Simulation summary

1. RbInSe in Cmcm, +1% uniaxial strain along [010]: r2SCANh calculated bandgap 0.6 eV
2. BeZnSn2As4 in I-42m: DFT (r2SCAN) cell length a 5.781 Å, c-axis length 11.36 Å, theoretical density 5.349 g/cc, average nearest-neighbor distance ⟨d_NN⟩ 2.388 Å
3. LuSc2N in R-3m: DFT (PBEsol) mean atomic volume 18 Å3/atom
4. RhGaS in Pmn2_1, +2% uniaxial strain along [010]: DFT (PBEsol) (remark: without LO-TO splitting) top zone-centre optical mode 403 cm-1
5. BaMgAlSn2 in I-4m2, +2.25% shear strain between [001] and [100]: hybrid DFT (HSE06) density of states N(E) averaged over approximately E_F ± 0.2 eV 0.387 states/eV per atom, E_strain 0.885 meV per atom, τ 0.424 GPa
6. Li2PtO3 in C2/m, at 10 GPa: SevenNet-l3i5 (machine-learned potential) mean atomic volume 9 Å3/atom
7. Sc2IrCu in Fm-3m, +2.4% biaxial strain in the (110) plane: DFT (r2SCAN) theoretical density 8.373 g/cc, average nearest-neighbor distance ⟨d_NN⟩ 2.769 Å, distance from scandium to the closest atom in its first coordination shell 2.766 Å, longest Sc–neighbour distance in the first coordination sphere 2.862 Å, strain component in the direction normal to (110) -2.243 %
8. YZr2B6 in P6/mmm: OFR2 formation enthalpy -0.9 eV per atom